DFT results

formula	space group	case	functional	remark	result
tantalum(III) nitride (TaN)	P-6m2, No. 187	O trapped at a vacancy of N, 6 Ta and 8 N around the O atom, energy to form the vacancy counted, O2 gas as the O source, removed N placed in a pure N reservoir	PBEsol on rescaled r2SCAN geometries	not checked against measurements	solution energy (without zero-point energy) -0.54 eV; solution energy (with zero-point energy from r2SCAN) -0.51 eV
amorphous SiO2 of low density	-	one triplet O2 molecule, at one cell's lowest site, centred 3.15 Å from the nearest atom of the undisturbed glass, closest contact O to O 3.11 Å	r2SCAN on r2SCAN+rVV10 geometries	not checked against measurements; the glass is a bond-switching model; the search can miss sites where the gas takes an electron or reacts	solution energy (from the free gas, negative if bound) -0.11 eV
Ti5Si3	P63/mcm	interstitial W	RPBE on r2SCAN geometries	not checked against measurements; it pushes an atom of Si off its site	solution energy (against bulk W) 2.85 eV
scandium trialuminide (Al3Sc)	Pm-3m, No. 221	C trapped at a vacancy of Al, vacancy creation plus C insertion beside 3 Al and 2 Sc, CH4 dissociating to supply C and give off H2, removed Al at the pure element's chemical potential	PBEsol on rescaled r2SCAN geometries	not checked against measurements	solution energy (without zero-point energy) 3.88 eV; solution energy (with zero-point energy from r2SCAN) 3.34 eV
Si4O5N2 with an amorphous structure	-	one Kr atom, lowest-energy interstitial site of one cell, centre 2.86 Å from the nearest pristine host atom, shortest contact with the host Kr···O 2.96 Å	r2SCAN on r2SCAN+rVV10 geometries	not checked against measurements; a learned potential made the glass	solution energy (from the free gas, negative if bound) 0.35 eV
nickel monosilicide (NiSi)	Pnma, No. 62	F trapped at a vacancy of Si, F coordinated by 3 Ni, vacancy formation energy included, F referenced to F2 gas and removed Si to elemental Si	RPBE on rescaled r2SCAN geometries	not checked against measurements	solution energy (without zero-point energy) 0.24 eV; solution energy (with zero-point energy from r2SCAN) 0.25 eV
phosphosilicate glass with one P to eight Si (modelled as Si32P4O74)	-	one Xe atom, at one cell's lowest site, centred 3 Å from the nearest atom of the undisturbed glass, closest contact Xe to O 3.21 Å	r2SCAN+rVV10	not checked against measurements; the glass is a bond-switching model	solution energy (from the free gas, negative if bound) -0.19 eV; zero-point correction to the solution energy 0.01 eV
single interstitial Ru atom in a-HfO2	-	q = -1, EF = Eg/2 above the VBM, average of the lowest-energy sites of all cells	PBEsol on r2SCAN geometries	not checked against measurements; a learned potential made the glass; the glass settled further in some cells	solution energy (against bulk Ru) 4.39 eV; solution energy (against a free Ru atom) -3.38 eV
amorphous AlN	-	one H2O molecule, at one cell's lowest site, centred 2.48 Å from the nearest atom of the undisturbed glass, closest contact H to N 1.62 Å	r2SCAN on r2SCAN+rVV10 geometries	not checked against measurements; a learned potential made the glass; bonds of the glass change; for the intact gas, which may also react with the glass	solution energy (from the free gas, negative if bound) -0.04 eV
amorphous sp²-bonded BN	-	one Ne atom, at one cell's lowest site, centred 3.01 Å from the nearest atom of the undisturbed glass, closest contact Ne to B 3.07 Å	r2SCAN on r2SCAN+rVV10 geometries	not checked against measurements; the glass is a bond-switching model; bonds of the glass change; counted from a lower form of the glass	solution energy (from the free gas, negative if bound) -0.07 eV
FSG (SiOF) with 7 at.% F (modeled as Si36F8O68)	-	one Ar atom, lowest-energy interstitial site of one cell, centre 3.35 Å from the nearest pristine host atom, shortest contact with the host Ar···O 3.36 Å	PBE0-D3(BJ) on r2SCAN+rVV10 geometries	not checked against measurements; the glass is a bond-switching model	solution energy (from the free gas, negative if bound) -0.23 eV
an extra Ni atom in amorphous Si3N4	-	charge -1, Fermi level at mid-gap, mean over cells' lowest sites	DD-PBE0 on r2SCAN geometries	not checked against measurements; a learned potential made the glass; the guest binds to a flaw of the glass in some cells; charge or spin leaves the guest in some cells	solution energy (against a free Ni atom) -2.06 eV
extra Ga atom in FSG dielectric (SiOF) (7% F)	-	q = +2, EF = Eg/2 above the VBM, average of the lowest-energy sites of all cells	r2SCAN+rVV10 on r2SCAN geometries	not checked against measurements; the glass is a bond-switching model	solution energy (against bulk Ga) 4.21 eV; solution energy (against a free Ga atom) 1.18 eV
tungsten monocarbide (WC)	P-6m2, No. 187	Mg replacing W, Δμi ≤ 0 and vacancy E_f ≥ 0 as the only bounds on the rich limits, no limits from other compounds	r2SCAN meta-GGA	not checked against measurements; may not be converged with the cell's size	solution energy (W-rich, Mg from bulk Mg) 4.07 eV; solution energy (C-rich, Mg from bulk Mg) 3.61 eV
single interstitial Ru atom in a-Al3O3N	-	q = +1, EF = Eg/2 above the VBM, average of the lowest-energy sites of all cells	r2SCAN meta-GGA	not checked against measurements; a learned potential made the glass	solution energy (against bulk Ru) 3.73 eV; solution energy (against a free Ru atom) -2.54 eV
single interstitial Cu atom in a-Ti38B25N37	-	inserted into the largest voids, then relaxed, average over sites	PBEsol on r2SCAN geometries	not checked against measurements; a learned potential made the glass; the glass settled further at some sites	solution energy (against bulk Cu) 0.69 eV